Simulation summary

When tetragonal ordered MgGe0.5Si0.5N2 [I-4] is calculated with BLYP+D3(BJ) (remark: doubtful: it includes the strain energy of another functional's geometry), the formation enthalpy is -1.20 eV/atom.

We ran PET-OMat-S (machine-learned potential) on hexagonal Lu2TeSeH2 [P-6m2] (m/n superlattice, m = 2, n = 2) and found that its formation enthalpy is -1.21 eV/atom.